First-principles data

When Zn3Ge5As8 (P-4) is calculated with DFT (r2SCAN), the formation energy from the elements is -0.09 eV per atom.

When Sr2Se (P4/nmm) is calculated with DFT-PBE, the formation energy from the elements is -1.31 eV per atom.

We ran DFT (r2SCAN) on antiperovskite Ca3GeN and found that its formation energy from the elements is -0.87 eV per atom.

We ran DFT-PBE on Li2Sr2As2Te (R-3m) and found that its formation energy from the elements is -1.06 eV per atom.

We ran DFT (r2SCAN) on protactinium(II) oxide (PaO) (Fm-3m) and found that its formation energy from the elements is -2.57 eV per atom.

We ran r2SCAN+rVV10 on Cs2NiCl6 (Fm-3m) and found that its formation energy from the elements is -1.52 eV per atom.

We ran DFT-PBE on orthorhombic TiNiSi (Pnma) and found that its formation energy from the elements is -0.85 eV per atom.

When LaThO2(IO4) (Pc) is calculated with r2SCAN+D4, the formation energy from the elements is -2.65 eV per atom.

When Ca2SnS3 (P21/c) is calculated with hybrid DFT (HSE06), the formation energy from the elements is -1.66 eV per atom.

When cubic perovskite barium bismuth oxide is calculated with r2SCAN+rVV10, the formation energy from the elements is -2.04 eV per atom.

We ran DFT-PBE on CuGeAs (P213) and found that its formation energy from the elements is 0.13 eV per atom.

When CsRbPd2Te4 (P2/c) is calculated with r2SCAN+rVV10, the formation energy from the elements is -0.70 eV per atom.